{"compound": "diamond (C)", "system": "Au(C), charge +2, spin 1/2, about C3v symmetry, nucleus: C with 4 C at 1.52 to 1.54 Å, 3.64 Å from the atom with the most spin, mean of 3 alike", "method": "DD-PBE0 on HSE06 geometries", "isotropic ¹³C hyperfine coupling constant [MHz]": 7.42, "dipolar part of the ¹³C hyperfine interaction, (A∥ − A_iso)/2 [MHz]": 1.55, "N↑ − N↓ in the atom's Voronoi cell [electrons]": 0.010}
{"compound": "zinc-blende SiC", "system": "Mn(Si), 3C polytype, charge +1, spin 1, about Td symmetry, nucleus: C with 4 Si at 1.88 to 1.89 Å, 4.75 Å from the atom with the most spin, mean of 12 alike", "method": "HSE06", "remark": "may be spin-contaminated", "isotropic ¹³C hyperfine coupling constant [MHz]": -0.63, "dipolar part of the ¹³C hyperfine interaction, (A∥ − A_iso)/2 [MHz]": -0.48, "N↑ − N↓ in the atom's Voronoi cell [electrons]": -0.012, "site-projected net spin of p character (PAW sphere) [electrons]": -0.008}